HF adsorbed on Al-terminated γ-TiAl(110) precovered with 21.2 F per nm², 1.37 nm² cell by r²SCAN+rVV10//rev-vdW-DF2 (remark: the same calculation in rev-vdW-DF2 missed its lab check on clean surfaces; the surface itself rearranges; an adsorbed state may be short-lived; the layer has a lower arrangement that the search missed; may include a further rebuilding of the surface; the layer is metastable; the slab's lower magnetic state isn't used) => adsorption energy (negative if bound) -0.54 eV
BN [F-43m], Ni migration by the interstitial mechanism, path: the lowest for long-range travel, charge +2 by HSE (remark: not checked against measurements) => migration barrier 1.46 eV
gas-phase proton-transfer reaction TiH3I + H2 → TiH4 + HI by collision-limit rate theory on ωB97M-V//ωB97X-D3(BJ) (remark: this method missed its lab check on rates; no saddle was found, and the real rate may be far lower) => log10 of an upper bound on the rate constant in cm³ molecule⁻¹ s⁻¹ (100 °C, high-pressure limit) -33.5, log10 of an upper bound on the rate constant in cm³ molecule⁻¹ s⁻¹ (200 °C, high-pressure limit) -28.4, log10 of an upper bound on the rate constant in cm³ molecule⁻¹ s⁻¹ (300 °C, high-pressure limit) -25.0, log10 of an upper bound on the rate constant in cm³ molecule⁻¹ s⁻¹ (400 °C, high-pressure limit) -22.6
low quartz (SiO2), fluorine-carbon pair (F_O–C_Si), net spin 0 μB at charge +1 and 1 μB at charge 0, in a metastable form at charge +1 by DD-r²SCAN (remark: it has rearranged away from the named sites) => mass-weighted displacement ΔQ between the charge states (+1/0) 2.38 amu^½ Å, largest displacement of an atom between the charge states (+1/0) 0.26 Å
Si2CN4 [Aea2, orthorhombic], silicon-site beryllium by DD-RSH-CAM => lowest stable charge -2 e
zircon-type HfSiO4, hafnium-site antimony, net spin 1 μB at charge -2 and 0 μB at charge -3 by DD-r²SCAN (remark: one charge is never the lowest (negative U); a lower electronic state was found; one vibration describes it poorly; such values missed their lab check) => Huang Rhys factor (charge -2, from the geometry of charge -3) 87, effective phonon energy (charge -2, along the -2/-3 configuration coordinate) 31 meV, Huang Rhys factor (charge -3, from the geometry of charge -2) 29, effective phonon energy (charge -3, along the -2/-3 configuration coordinate) 50 meV, emission width at 0 K (hole capture at charge -3) 0.47 eV
SiH3 adsorbed on the Mo(321) surface with 1.8 preadsorbed acetylacetonate ligands per nm², 1.67 nm² cell, acac: acetylacetonate by optB88-vdW//rev-vdW-DF2 (remark: the same calculation in rev-vdW-DF2 missed its lab check on clean surfaces; the layer has a lower arrangement that the search missed; the clean surface's cell may differ in width) => change in adsorption energy from the clean surface (positive if weaker) -0.15 eV
beta-Ga2O3 [C2/m], Mg on Ga's site next to Si on Ga's site, charge +1, spin 1/2, on the Ga site with 4 O at a mean 1.84 Å and the Ga site with 6 O at a mean 2.00 Å, about C1 symmetry, nucleus: Mg with 6 O at 2.00 to 2.14 Å, part of the defect, 2.14 Å from the atom with the most spin by HSE (remark: the sign means little, as η is near 1) => quadrupole coupling eQVzz/h of ²⁵Mg 4.81 MHz, field-gradient asymmetry η 0.96
orthorhombic Hf0.5Zr0.5O2 sandwiched between two TiN(111) electrodes, added O atom (bonded to 4 Ti at 1.90 to 2.01 Å; 2.6 Å into the electrode from the electrode's outer plane that the polarization points towards) at interstitial O (2.6 Å into the electrode from the electrode's outer plane that the polarization points towards) in a stack by PBEsol ΔSCF on r²SCAN geometries (remark: atoms' shifts narrowly missed their lab check; one small model of the interface; a lower structure may be missing; the stack's own moments are left out) => core-level O 1s binding energy (from the Fermi level, calibrated to one measured line) 530.54 eV
added oxygen atom in amorphous Ru46W28N26, mean over cells by r²SCAN (remark: not checked against measurements; a site's energy may be too low, if the glass itself settled; a most stable site has a host atom moved to another place, and a lower one may have been missed; the glass itself settled at a site, which makes this unsure; a learned potential made the glass) => zero-point correction to the solution energy at the most stable site (from triplet O2 gas) 0.04 eV
the reaction Ru(chd)(CO)3* → Ru(chd)(CO)2* + CO* on Al-terminated RuAl(100) precovered with 22.3 Ru per nm², 1.61 nm² cell, chd: 1,3-cyclohexadiene by harmonic transition-state theory on RPBE//rev-vdW-DF2 (remark: the surface itself rearranges; may include the slab's own magnetism; the layer rearranges into a higher form than its reference, and a lower one may exist; an adsorbate's ring lies on the surface, and has nearly left its metal; it may split as it lands; the barrier may be too high, as the path starts above the reactants' lowest state; the search may have missed a lower arrangement of the layer; may be too fast, as any rise to the separated fragments isn't counted) => log10 of the forward rate constant in s⁻¹ (200 °C) 10.6, log10 of the forward rate constant in s⁻¹ (300 °C) 11.1, log10 of the forward rate constant in s⁻¹ (400 °C) 11.4
MgO [Fm-3m, cubic], vacancy-sodium pair (V_Mg–Na_Mg), charge 0, spin 3/2, about Cs symmetry, nucleus: O with 4 Mg at 2.02 to 2.17 Å and 1 Na at 2.25 Å, with the most spin, mean of 2 alike by r²SCAN on HSE06 geometries (remark: in a test radical the isotropic part was over 25% off the all-electron value) => isotropic ¹⁷O hyperfine coupling a -26.7 MHz, axial ¹⁷O hyperfine coupling b (A∥ = a + 2b) -33.1 MHz
reaction Al(N(CH3)2)(Cp)* → Al(Cp)* + N(CH3)2* on Al-terminated D023-ZrAl3(110) by RPBE//rev-vdW-DF2 => activation barrier from the adsorbed reactant 0.62 eV
cubic Y2O3, vacancy-zirconium pair (V_Y–Zr_Y), charge -1, spin 1/2, on the Y site with 6 O at a mean 2.28 Å and the Y site with 6 O at a mean 2.28 Å, about C1 symmetry, nucleus: O with 4 Y at 2.26 to 2.32 Å, 2.79 Å from the atom with the most spin by HSE (remark: this charge is never the stable one) => isotropic ¹⁷O hyperfine coupling a -6.25 MHz, axial ¹⁷O hyperfine coupling b (A∥ = a + 2b) -7.21 MHz, quadrupole coupling eQVzz/h of ¹⁷O -1.25 MHz, field-gradient asymmetry η 0.28, net spin on the atom (in its Voronoi cell) 0.040 electrons, net s spin on the atom (in its PAW sphere) 0.001 electrons
hydroxylated monoclinic HfO2(001), with 7.6 bridging OH per nm², Sn atom (in C8H25N4Sn; bonded to 4 N, and to 2 O of the surface) of reacted Sn(NMe2)4 (turned into C8H25N4Sn (with H from the slab, on Hf and O)), coverage 0.95 per nm² by r²SCAN ΔSCF on r²SCAN+rVV10 geometries (remark: its lab check passed, but had no case like this; its calibration, in a metal, may not carry over; other products may be lower) => core-level Sn 3d5/2 binding energy (from the vacuum level of the adsorbate-free surface, calibrated to one measured line) 491.63 eV
the reaction Rh(acac)(cod)* + O* → Rh(CH3C(O)CHC(CH2)O)(cod)* + OH* on Rh(211), acac: acetylacetonate, cod: 1,5-cyclooctadiene by rev-vdW-DF2 (remark: this method missed its lab check; the barrier may be too low, as DFT didn't follow the whole path; the barrier may be far too high, as the path may not begin at the reactant's lowest pose) => activation barrier from the separately adsorbed reactants 1.10 eV